First-principles data

Formula	Symmetry	Case	Functional	Calculated smallest direct gap [eV]
PbSb2O6-type SrSb2O6	P-31m	-2.4% biaxial strain in the (0001) plane	PBE0@PBE	5.851